r²SCAN gives a substitutional O impurity at the N site (ON) in Mg3AuN (space group Pm-3m, No. 221) (1-in-8 replacement) a near-Fermi-level density of states (DOS, window half-width ≈ 0.4 eV) of 0.292 states/eV per atom.
BEEF-vdW gives a substitutional Zr impurity at the Nb site (ZrNb) (site 1 of 2) in Nb3S4 (space group P-3m1, No. 164) (1-in-12 replacement) a substitution energy of -1.3 eV.
r²SCAN gives the (1 0 0) surface plane of Hf2Ni2Sn (space group P42/mnm, No. 136) (film thickness 7.0 Å) a near-Fermi-level density of states (DOS, window half-width ≈ 0.4 eV) of 0.674 states/eV per atom.
r²SCAN predicts that the (11-20) surface plane of Cd3Hg2SeTe4 (space group R3m, No. 160) (film thickness 6.8 Å) has an electron affinity (EA) of 3.9 eV.
HSE gives a neutral Mo-on-Os antisite (MoOs) in LiMoOsAl (space group F-43m, No. 216) (calculated in a cell of 32 atoms) a near-Fermi-level density of states (DOS, window half-width ≈ 0.4 eV) of 0.300 states/eV per atom.
HSE gives the (10-11) surface plane of Cr2InCl6 (space group P-31m, No. 162) (film thickness 12.7 Å) (remark: doubtful) an electron affinity (EA) of 5.2 eV.
MACE-MPA-0 (machine-learned potential) gives CsBaIrH6 (space group F-43m, No. 216) a frequency of the lowest Γ-point optical mode (negative values denote imaginary frequencies) of 60.05 cm-1.
r²SCANh gives a neutral Fe monovacancy (VFe) in K2FeO6I (space group Fm-3m, No. 225) (calculated in a cell of 40 atoms) (remark: not the ground state; doubtful) a calculated maximum gap around the Fermi energy of 1.107 eV.
GGA-PBEsol predicts that a neutral Pt monovacancy (VPt) in WPtCu (space group P4/nmm, No. 129) (54-atom host supercell, chemical potentials taken from the elemental phases) has a formation energy E_f of 2.9 eV.
LDA predicts that a substitutional Mg impurity at the Nb site (MgNb) in lithium niobite (LiNbO2) (1-in-8 replacement) (remark: doubtful) has a total magnetic moment per cell of 0.192 μ_B and a max. atomic spin moment m_s of 0.045 μ_B.
r²SCAN+rVV10 predicts that NiAu5Cu6 (space group Cmmm, No. 65) has a near-Fermi-level density of states (DOS, window half-width ≈ 0.4 eV) of 0.312 states/eV per atom.
HSE predicts that the (1 0 0) surface plane of TaNb2C3 (space group P4/nmm, No. 129) (film thickness 4.7 Å) has a near-Fermi-level density of states (DOS, window half-width ≈ 0.2 eV) of 0.425 states/eV per atom.